Simulation summary

crystal  case  method  remark  result
clean Cu(111) surface  reaction CoCp(CO)2 → Co(CO)2* + C5H5* (CoCp(CO)2 = dicarbonyl(cyclopentadienyl)cobalt) at a full inhibitor layer of butanethiol (bound by BuSH → C4H9S* + ½ H2; 6.1 per nm²), 1.48 nm² cell, gas at 10 Pa  transition-state theory on rev-vdW-DF2//r2SCAN+rVV10  not checked against measurements; a structure isn't fully relaxed; from a constrained structure, not a true saddle; the inhibitors move aside, over an unknown barrier; with estimated vibrations  log10 of the rate constant from the adsorbed state in s⁻¹ at 250 °C -50.1
wurtzite CoO(0001) with 5.7 bridging OH per nm² (a model of cobalt's native oxide)  reaction O-H* + Hf(NMe2)4 → O-Hf(NMe2)3* + HNMe2 (Hf(NMe2)4 = tetrakis(dimethylamido)hafnium) at a full inhibitor layer of bis(dimethylamino)dimethylsilane (bound by SiMe2(NMe2)2 + H* → SiC4H12N* + C2H7N; 2.8 per nm²), 1.40 nm² cell, gas at 10 Pa  transition-state theory on rev-vdW-DF2//r2SCAN+rVV10  not checked against measurements; from a constrained structure, not a true saddle; this method nearly closes the oxide's gap; with estimated vibrations  log10 of the rate constant from the adsorbed state in s⁻¹ at 250 °C -46.1
amorphous HfO2 surface with an OH density of 6.7 nm⁻²  reaction O-H* + HfCp(OMe)3 → O-Hf(OMe)3* + CpH (HfCp(OMe)3 = (cyclopentadienyl)trimethoxohafnium) at a full inhibitor layer of acetic acid (bound by AcOH + OH* → C2H3O2* + H2O; 6.7 per nm²), less one molecule per cell,, 1.19 nm² cell, gas at 10 Pa  transition-state theory on ωB97M-V//r2SCAN+rVV10  not checked against measurements; a surface atom is drawn up, over an unknown barrier; an unconfirmed saddle; one patch of a glass that a learned potential made; with estimated vibrations  log10 of the rate constant from the adsorbed state in s⁻¹ at 250 °C -9.1
clean TiN (100) facet  reaction LaCp3 → La(C5H5)2* + C5H5* (LaCp3 = tris(cyclopentadienyl)lanthanum) at a full inhibitor layer of butanethiol (bound by BuSH → C4H9S* + ½ H2; 5.6 per nm²), less one molecule per cell,, 1.78 nm² cell, gas at 10 Pa  transition-state theory on rev-vdW-DF2//r2SCAN+rVV10  not checked against measurements; from a constrained structure, not a true saddle; the reference layer relaxed to a lower form; with estimated vibrations  log10 of the rate constant from the adsorbed state in s⁻¹ at 250 °C -44.7
β-Si3N4(0001) with 6.0 OH and 6.0 NH per nm², carrying the product of Ru(chd)(CO)3 → Ru(chd)(CO)2* + CO  reaction Ru(chd)(CO)2* + H2 → Ru(chd)(CO)(H2)* + CO, 1.50 nm² cell, gas at 10 Pa  transition-state theory on ωB97M-V//r2SCAN+rVV10  not checked against measurements; the reference surface relaxed to a lower form; the slab has a lower form; with estimated vibrations  log10 of the rate constant from the adsorbed state in s⁻¹ at 250 °C -3.3
bare W(110)  reaction [C2H5O]* + MoO2Cl2 → Cl* + [C2H5O]MoO2Cl* at a full inhibitor layer of ethanol (bound by EtOH → C2H5O* + ½ H2; 6.7 per nm²), less one molecule per cell,, 1.48 nm² cell, gas at 10 Pa  transition-state theory on optB88-vdW//r2SCAN+rVV10  not checked against measurements; from a constrained structure, not a true saddle; the adsorbed precursor is ionized, so this holds only at about one per cell; the reference layer relaxed to a lower form; the top may be a constrained point on the way into the layer; with estimated vibrations  log10 of the rate constant from the adsorbed state in s⁻¹ at 400 °C 7.7
clean Co(0001) surface  reaction Ru(tmm)(CO)3 → Ru(tmm)(CO)3* (between the inhibitors; Ru(tmm)(CO)3 = tricarbonyl(trimethylenemethane)ruthenium) at a full inhibitor layer of trimethoxy(propyl)silane (bound by Si(nPr)(OMe)3 → SiC6H15O3* + ½ H2; 1.4 per nm²), 1.47 nm² cell, gas at 10 Pa  transition-state theory on r2SCAN+rVV10  not checked against measurements; from a constrained structure, not a true saddle; the top may be a constrained point on the way into the layer; with estimated vibrations  log10 of the rate constant from the adsorbed state in s⁻¹ at 250 °C 9.5
clean Mo(110) surface  reaction [C6H5N]H* + Mo(MeCp)(CO)2(NO) → [C6H5N]Mo(CO)2(NO)* + MeCpH (Mo(MeCp)(CO)2(NO) = dicarbonyl(methylcyclopentadienyl)(nitrosyl)molybdenum) at a full inhibitor layer of aniline (bound by aniline → C6H6N* + ½ H2; 2.6 per nm²), 1.54 nm² cell, gas at 10 Pa  transition-state theory on rev-vdW-DF2//r2SCAN+rVV10  not checked against measurements; an upper limit; from a constrained structure, not a true saddle; the true top may be higher; with estimated vibrations  log10 of the rate constant from the adsorbed state in s⁻¹ at 250 °C -15.5
bare Ru(0001)  reaction HfCl4 → HfCl3* + Cl* at a full inhibitor layer of CF3C2H4SH (bound by CF3C2H4SH → C3H4SF3* + ½ H2; 5.7 per nm²), less one molecule per cell,, 1.57 nm² cell, gas at 10 Pa  transition-state theory on optB88-vdW//r2SCAN+rVV10  not checked against measurements; from a constrained structure, not a true saddle; the inhibitors move aside, over an unknown barrier; the reference layer relaxed to a lower form; the top may be a constrained point on the way into the layer; with estimated vibrations  log10 of the rate constant from the adsorbed state in s⁻¹ at 250 °C 1.9
amorphous SiO2 surface with an OH density of 4.1 nm⁻²  reaction Ru(tmm)(CO)3 → Ru(tmm)(CO)2* + CO (Ru(tmm)(CO)3 = tricarbonyl(trimethylenemethane)ruthenium) at a full inhibitor layer of (dimethylamino)dimethyl(octyl)silane (bound by SiMe2(nOct)(NMe2) + H* → SiC10H23* + C2H7N; 2.8 per nm²), 1.45 nm² cell, gas at 10 Pa  transition-state theory on HSE06-D3(BJ)//r2SCAN+rVV10  not checked against measurements; from a constrained structure, not a true saddle; one patch of a glass that a learned potential made; the slab has a lower form; with estimated vibrations  log10 of the rate constant from the adsorbed state in s⁻¹ at 250 °C -29.6
Si0.5Ge0.5(100)-(2×1), with one H on each dimer atom  reaction MoO2Cl2 → MoO2Cl2* (in which the surface's Ge-Si bond parts), 1.22 nm² cell, gas at 10 Pa  transition-state theory on optB88-vdW//r2SCAN+rVV10  r2SCAN+rVV10 missed its lab check on sticking probabilities; a spin crossing wasn't calculated; one random arrangement of the alloy; with estimated vibrations  log10 of the rate constant from the adsorbed state in s⁻¹ at 250 °C 3.9
disordered RuO2 layer on Ru(0001), with 3.8 OH per nm² (a model of ruthenium's native oxide)  reaction Ru(EtCp)2 → C14H17Ru* + H* (by C-H scission, on the surface's metal atoms; Ru(EtCp)2 = bis(ethylcyclopentadienyl)ruthenium) at a full inhibitor layer of (dimethylamino)trimethylsilane (bound by SiMe3(NMe2) + H* → SiC3H9* + C2H7N; 2.5 per nm²), less one molecule per cell,, 1.57 nm² cell, gas at 10 Pa  transition-state theory on optB88-vdW//r2SCAN+rVV10  not checked against measurements; from a constrained structure, not a true saddle; its electronic state is in doubt; one patch of a glass that a learned potential made; with estimated vibrations  log10 of the rate constant from the adsorbed state in s⁻¹ at 250 °C 5.9; log₁₀ of the forward reaction rate per surface site (s⁻¹) at 250 °C, back reaction ignored 1.2
amorphous Si2N2O slab bearing NH2 (1.7 nm⁻²), OH (3.4 nm⁻²) and NH (3.4 nm⁻²)  reaction O-H* + Ru(EtCp)2 → O-Ru(EtCp)* + EtCpH (Ru(EtCp)2 = bis(ethylcyclopentadienyl)ruthenium) at a full inhibitor layer of (dimethylamino)trimethylsilane (bound by SiMe3(NMe2) + H* → SiC3H9* + C2H7N; 2.5 per nm²), 1.18 nm² cell, gas at 10 Pa  transition-state theory on ωB97M-V//r2SCAN+rVV10  not checked against measurements; from a constrained structure, not a true saddle; its edge-sharing tetrahedra may be unusually reactive; one patch of a glass that a learned potential made; the slab has a lower form; with estimated vibrations  log10 of the rate constant from the adsorbed state in s⁻¹ at 250 °C -34.4
(2×1)-reconstructed Si(100) with each dimer capped by one NH2 and one H (NH2 groups all on the same side of the row)  reaction Si-H* + Ru(dmbd)(CO)3 → Si-Ru(CO)3(dmbd·H)* (Ru(dmbd)(CO)3 = tricarbonyl(2,3-dimethylbutadiene)ruthenium), 1.18 nm² cell, gas at 10 Pa  transition-state theory on HSE06-D3(BJ)//r2SCAN+rVV10  r2SCAN+rVV10 missed its lab check on sticking probabilities; the saddle may be that of another motion; with estimated vibrations  log10 of the rate constant from the adsorbed state in s⁻¹ at 250 °C -1.9
clean Pt(111) surface  reaction Hf(NMe2)4 → Hf(NMe2)3* + NMe2* (Hf(NMe2)4 = tetrakis(dimethylamido)hafnium) at a full inhibitor layer of acetic acid (bound by AcOH → C2H3O2* + ½ H2; 7.2 per nm²), 1.67 nm² cell, gas at 10 Pa  transition-state theory on optB88-vdW//r2SCAN+rVV10  not checked against measurements; a surface atom is drawn up, over an unknown barrier; from a constrained structure, not a true saddle; the inhibitors move aside, over an unknown barrier; with estimated vibrations  log10 of the rate constant from the adsorbed state in s⁻¹ at 250 °C -13.7
amorphous Al2O3 surface with an OH density of 7.2 nm⁻²  reaction O-H* + WOCl4 → O-WOCl3* + HCl at a full inhibitor layer of aniline (bound by aniline + OH* → C6H6N* + H2O; 4.5 per nm²), 1.11 nm² cell, gas at 10 Pa  transition-state theory on optB88-vdW//r2SCAN+rVV10  not checked against measurements; from a constrained structure, not a true saddle; its electronic state is in doubt; one patch of a glass that a learned potential made; the slab has a lower form; with estimated vibrations  log10 of the rate constant from the adsorbed state in s⁻¹ at 400 °C -19.2
clean TiC (100) facet  reaction Hf(NMe2)4 → C8H23HfN4* + H* (by C-H scission; Hf(NMe2)4 = tetrakis(dimethylamido)hafnium), 1.21 nm² cell, gas at 10 Pa  transition-state theory on rev-vdW-DF2//r2SCAN+rVV10  this method missed its lab check on sticking probabilities  log10 of the rate constant from the adsorbed state in s⁻¹ at 250 °C 5.4